DFT results

Q: What does r²SCAN+rVV10 give for AgTa4Se6S2 (#12)?
A: The mean Bader charge on silver atoms is 0.45 e, the mean Bader charge on tantalum atoms is 1.64 e, the mean Bader charge on selenium atoms is -0.85 e and the mean Bader charge on sulfur atoms is -0.97 e.